{"formula": "a single Au adatom at a B step (with a triangular microfacet) of Re(0001)", "xc": "transition-state theory on r²SCAN+rVV10", "remark": "this method missed its lab check on barriers", "k_hop,down per path (T = 25 °C) [s⁻¹]": 2.2e+10}
{"formula": "lone Cr adatom on stepped Pd(111) at the B step (triangular microfacet)", "xc": "transition-state theory on PBEsol", "remark": "the same calculation in r2SCAN+rVV10 missed its lab check on barriers; the adatom is metastable, as it's lower once it enters or rearranges the surface", "k_hop,down per path (T = 25 °C) [s⁻¹]": 3.1, "k_hop,down per path (T = 100 °C) [s⁻¹]": 760, "k_hop,down per path (T = 250 °C) [s⁻¹]": 410000, "k_hop,down per path (T = 400 °C) [s⁻¹]": 1.3e+07}
{"formula": "single Rh adatom at a type-A step edge (square microfacet) of Pt(111)", "xc": "transition-state theory on r²SCAN+rVV10 with PBEsol's prefactor", "remark": "this method missed its lab check on barriers; functionals disagree on its spin; the slab's magnetism may be an artefact", "k_hop,down per path (T = 25 °C) [s⁻¹]": 13000, "k_hop,down per path (T = 100 °C) [s⁻¹]": 610000, "k_hop,down per path (T = 250 °C) [s⁻¹]": 4.7e+07, "k_hop,down per path (T = 400 °C) [s⁻¹]": 5.3e+08}
{"formula": "Zn/V(110), single adatom at a close-packed step", "xc": "transition-state theory on RPBE with PBEsol's prefactor", "remark": "the same calculation in r2SCAN+rVV10 missed its lab check on barriers; the program warned about an electronic state", "k_hop,down per path (T = 25 °C) [s⁻¹]": 490000, "k_hop,down per path (T = 100 °C) [s⁻¹]": 1.1e+07, "k_hop,down per path (T = 250 °C) [s⁻¹]": 3.6e+08, "k_hop,down per path (T = 400 °C) [s⁻¹]": 2.5e+09}
{"formula": "In/Ta(110), single adatom at a close-packed step", "xc": "transition-state theory on PBEsol", "remark": "the same calculation in r2SCAN+rVV10 missed its lab check on barriers", "k_hop,down per path (T = 25 °C) [s⁻¹]": 480, "k_hop,down per path (T = 100 °C) [s⁻¹]": 39000, "k_hop,down per path (T = 250 °C) [s⁻¹]": 5.8e+06, "k_hop,down per path (T = 400 °C) [s⁻¹]": 9.3e+07}
{"formula": "lone Bi adatom on stepped Al(111) at the B step (triangular microfacet)", "xc": "transition-state theory on RPBE with r²SCAN+rVV10's prefactor", "remark": "the same calculation in r2SCAN+rVV10 missed its lab check on barriers", "k_hop,down per path (T = 25 °C) [s⁻¹]": 2e+06, "k_hop,down per path (T = 100 °C) [s⁻¹]": 3e+07, "k_hop,down per path (T = 250 °C) [s⁻¹]": 6.3e+08, "k_hop,down per path (T = 400 °C) [s⁻¹]": 3.5e+09}
{"formula": "single Mg adatom at a type-A step edge (square microfacet) of Ir(111)", "xc": "transition-state theory on r²SCAN+rVV10", "remark": "this method missed its lab check on barriers", "k_hop,down per path (T = 25 °C) [s⁻¹]": 1.9e+09, "k_hop,down per path (T = 100 °C) [s⁻¹]": 8.3e+09, "k_hop,down per path (T = 250 °C) [s⁻¹]": 4.4e+10, "k_hop,down per path (T = 400 °C) [s⁻¹]": 1.1e+11}
{"formula": "single Cu adatom at a type-A step edge (square microfacet) of Ag(111)", "xc": "transition-state theory on r²SCAN+rVV10", "remark": "this method missed its lab check on barriers", "k_hop,down per path (T = 25 °C) [s⁻¹]": 4400, "k_hop,down per path (T = 100 °C) [s⁻¹]": 250000, "k_hop,down per path (T = 250 °C) [s⁻¹]": 2.4e+07, "k_hop,down per path (T = 400 °C) [s⁻¹]": 3.1e+08}
{"formula": "Rh/Ni(100), single adatom at a close-packed step", "xc": "transition-state theory on r²SCAN+rVV10 with RPBE's prefactor", "remark": "this method missed its lab check on barriers", "k_hop,down per path (T = 25 °C) [s⁻¹]": 6.7e-14, "k_hop,down per path (T = 100 °C) [s⁻¹]": 9.6e-09, "k_hop,down per path (T = 250 °C) [s⁻¹]": 0.0072, "k_hop,down per path (T = 400 °C) [s⁻¹]": 13}
{"formula": "single Pt adatom at a type-A step edge (square microfacet) of Zr(0001)", "xc": "transition-state theory on RPBE with PBEsol's prefactor", "remark": "the same calculation in r2SCAN+rVV10 missed its lab check on barriers; the program warned about an electronic state; the slab's magnetism may be an artefact", "k_hop,down per path (T = 25 °C) [s⁻¹]": 1.2e-06, "k_hop,down per path (T = 100 °C) [s⁻¹]": 0.0057, "k_hop,down per path (T = 250 °C) [s⁻¹]": 84, "k_hop,down per path (T = 400 °C) [s⁻¹]": 17000}